## Hf4S5Se2Te in Cm, neutral Hf vacancy (next to 3 S, 1 Se and 2 Te), 24-atom cell, from the pure elements
rVV10 results
remark: doubtful: the cell, or its vacuum, may be too small for this result
defect formation enthalpy ΔHf: 4.7 eV

## Ga2AlN2As in #6, neutral antisite aluminum on the gallium sublattice (site 3 of 4), vs. pure elements, 24 atoms/cell
HSE06 results
remark: doubtful: it includes the strain energy of another functional's geometry
defect formation enthalpy ΔHf: -1.1 eV

## InAl5N3P3 in #156, neutral nitrogen self-interstitial, vs. pure elements, 48 atoms/cell
HSE06 results
remark: doubtful: it includes the strain energy of another functional's geometry
defect formation enthalpy ΔHf: -0.8 eV

## BaAu2O2 in #141, neutral barium self-interstitial, vs. pure elements, 30 atoms/cell
HSE06 results
remark: doubtful: two programs disagree under PBEsol
defect formation enthalpy ΔHf: -0.2 eV

## TaW4MoN6 in #187, neutral missing nitrogen atom (next to 3 Mo and 3 W), vs. pure elements, 48 atoms/cell
PET-OMAD-S (machine-learned potential) results
defect formation enthalpy ΔHf: 0.8 eV

## Mg3Zr in #194, neutral missing zirconium atom, Zr-rich environment, 24 atoms per supercell
AM05 results
remark: doubtful: it includes the strain energy of another functional's geometry
defect formation enthalpy ΔHf: 1.0 eV

## CaCuBi in #157, neutral antisite bismuth on the calcium sublattice, vs. pure elements, 27 atoms/cell
PBEsol results
defect formation enthalpy ΔHf: 2.8 eV

## Cs2SrMgBi2 in #115, neutral antisite cesium on the strontium sublattice, vs. pure elements, 24 atoms/cell
PBEsol results
defect formation enthalpy ΔHf: 2.6 eV

## MgGa3 in #221, neutral missing magnesium atom, Ga-rich environment, 32 atoms per supercell
r2SCAN results
defect formation enthalpy ΔHf: 0.2 eV

## ScZn3GaO6 in #160, neutral missing oxygen atom (site 1 of 6), vs. pure elements, 33 atoms/cell
SevenNet-0 (machine-learned potential) results
defect formation enthalpy ΔHf: 4.6 eV

## V12Pt3As in #47, neutral antisite platinum on the vanadium sublattice (site 2 of 5), vs. pure elements, 32 atoms/cell
MACE-MPA-0 (machine-learned potential) results
defect formation enthalpy ΔHf: 0.1 eV

## ordered Mg0.375Cd0.625S0.75Se0.25 in #8, neutral missing sulfur atom (site 6 of 6), vs. pure elements, 32 atoms/cell
PET-MAD-S 1.6 (machine-learned potential) results
defect formation enthalpy ΔHf: 3.9 eV